Q: What does DFT-LDA give for VZr (Pm-3m) (remark: doubtful: it includes the strain energy of another functional's geometry)?
A: The ΔE_mix vs. Im-3m V and Im-3m Zr is 227.4 meV per atom.

Q: What does DFT (PBEsol) give for VZr3 (Fm-3m) (remark: doubtful: the cell and its end members may not have kept one structure)?
A: The ΔE_mix vs. Im-3m V and Im-3m Zr is 136.4 meV per atom.